Computed values

Within PBE+U, cubic KCrGeO4 (space group P2_13) is found to have an average volume per atom of 18.9 Å³ per atom.
trigonal PbZnSSe (space group P3m1) (-1.5% uniaxial strain along [0001]) was studied in DFT-LDA, where its average volume per atom equals 22.7 Å³ per atom.
trigonal Mo2Se3Te (space group P3m1) (+0.75% uniaxial strain along [0001]) was studied in DFT-LDA, where its average volume per atom equals 20.8 Å³ per atom.
Within MACE-MPA-0 (machine-learned potential), trigonal GeSiCSn (space group P3m1) is found to have an average volume per atom of 18.8 Å³ per atom.